Calculated properties

- B1 CaSe: r2SCAN+rVV10 net spin moment 0.0 μB/atom
- TlCa2SbTe4 (Cmmm): r2SCAN+rVV10 lowest zone-centre optical mode frequency 38 1/cm, ω_max(Γ) with LO–TO splitting 196 1/cm